Task: estimate the r²SCAN+rVV10 result for C5H15NO6P2 (P-1).
Answer: electron mass (at 9° from the normal to the ab plane) 0.64 m_e, electron mass (at 11° from the normal to the ac plane) 0.84 m_e and electron mass (at 6° from a) 1.0 m_e